Computed values

La2SnAs (Cmcm)
functional: r2SCAN+rVV10
ρ: 6.35 g/cm^3
energy relative to competing phases: 20 meV per atom
cohesion energy: 5.11 eV/atom
Fermi-level density of states: 0.50 per eV per atom

gamma′-Ni₃Al (No. 221)
functional: r²SCAN
ρ: 7.69 g/cm^3
energy relative to competing phases: -34 meV per atom
cohesion energy: 4.81 eV/atom
Fermi-level density of states: 0.51 per eV per atom
lab value: density = 7.5 g/cm³, cohesive energy = 4.62 eV per atom (L1_2)

CaCuSi₄O₁₀ (No. 130)
functional: r2SCAN+U
ρ: 3.08 g/cm^3
energy relative to competing phases: 7 meV per atom
lab value: density = 3.04 g/cm³ (tetragonal)

BaInAs (No. 129)
functional: r2SCAN+rVV10
ρ: 5.25 g/cm^3
energy relative to competing phases: 135 meV per atom
cohesion energy: 3.53 eV/atom
Fermi-level density of states: 0.24 per eV per atom

CrNiAs₂ (No. 164)
functional: r²SCAN
ρ: 7.04 g/cm^3
energy relative to competing phases: 57 meV per atom
cohesion energy: 3.76 eV/atom
Fermi-level density of states: 0.68 per eV per atom

Y₂MgAg₃ (No. 164)
functional: r²SCAN
ρ: 6.57 g/cm^3
energy relative to competing phases: 14 meV per atom
cohesion energy: 3.39 eV/atom
Fermi-level density of states: 0.61 per eV per atom

stannite Cu₂ZnGeS₄
functional: r2SCAN+rVV10
ρ: 4.46 g/cm^3
energy relative to competing phases: -2 meV per atom
cohesion energy: 3.85 eV/atom
lab value: density = 4.354 g/cm³ (stannite, 300 K, X-ray)

Sb3Te2 (R-3m)
functional: vdW-DF3-opt2
ρ: 6.56 g/cm^3
energy relative to competing phases: 33 meV per atom
Fermi-level density of states: 0.62 per eV per atom

Nd(OH)₂F (No. 11)
functional: r2SCAN+rVV10
ρ: 5.18 g/cm^3
energy relative to competing phases: -5 meV per atom

CdZnSi2P4 (I-4)
functional: r²SCAN
ρ: 3.71 g/cm^3
energy relative to competing phases: 13 meV per atom
cohesion energy: 3.52 eV/atom

PaIn (P-6m2)
functional: r²SCAN
ρ: 11.64 g/cm^3
energy relative to competing phases: 49 meV per atom
cohesion energy: 4.47 eV/atom
Fermi-level density of states: 1.37 per eV per atom

wurtzite HgTe
functional: r2SCAN+rVV10
ρ: 7.84 g/cm^3
energy relative to competing phases: 8 meV per atom
cohesion energy: 1.78 eV/atom
Fermi-level density of states: 0.00 per eV per atom
lab value: HgTe (F-43m): density = 8.08 g/cm³ (single crystal, 298 K), cohesive energy = 1.64 eV per atom

CaO
functional: r2SCAN+U+rVV10
ρ: 3.41 g/cm^3
energy relative to competing phases: -976 meV per atom
lab value: density = 3.32 g/cm³ (lime, cubic)

MnVO₄ (No. 74)
functional: r2SCAN+U
ρ: 4.46 g/cm^3
energy relative to competing phases: 5 meV per atom

Mg4Rh7As6 (Im-3m)
functional: r²SCAN
ρ: 7.96 g/cm^3
energy relative to competing phases: -72 meV per atom
cohesion energy: 4.36 eV/atom
Fermi-level density of states: 0.33 per eV per atom

Zr₃WN₆ (No. 36)
functional: r2SCAN+rVV10
ρ: 7.25 g/cm^3
energy relative to competing phases: -6 meV per atom
cohesion energy: 6.99 eV/atom

Ba₂ZnGe₂OS₆ (No. 113)
functional: r2SCAN+rVV10
ρ: 3.89 g/cm^3
energy relative to competing phases: -9 meV per atom
cohesion energy: 4.44 eV/atom
lab value: density = 3.85 g/cm³ (tetragonal, calculated from lattice parameters, X-ray)

NdNiGa₂ (No. 65)
functional: r2SCAN+rVV10
ρ: 7.62 g/cm^3
energy relative to competing phases: -18 meV per atom
Fermi-level density of states: 0.55 per eV per atom

CdZnS2 (P-4m2)
functional: r²SCAN
ρ: 4.50 g/cm^3
energy relative to competing phases: 20 meV per atom
cohesion energy: 2.99 eV/atom

ZnRh2O4 (Fd-3m)
functional: r²SCAN
ρ: 7.19 g/cm^3
energy relative to competing phases: -38 meV per atom
cohesion energy: 4.51 eV/atom

Ca₃Ag₂Al₇ (No. 166)
functional: r²SCAN
ρ: 3.60 g/cm^3
energy relative to competing phases: -6 meV per atom
cohesion energy: 3.43 eV/atom
Fermi-level density of states: 0.38 per eV per atom

ErAgW2O8 (C2/m)
functional: HSE
ρ: 8.46 g/cm^3
energy relative to competing phases: 6 meV per atom

ZnCN₂ (No. 122)
functional: r2SCAN+rVV10
ρ: 3.42 g/cm^3
energy relative to competing phases: -121 meV per atom
cohesion energy: 4.91 eV/atom

CaAg₂Ge₂ (No. 139)
functional: r²SCAN
ρ: 6.54 g/cm^3
energy relative to competing phases: 14 meV per atom
cohesion energy: 3.44 eV/atom
Fermi-level density of states: 0.27 per eV per atom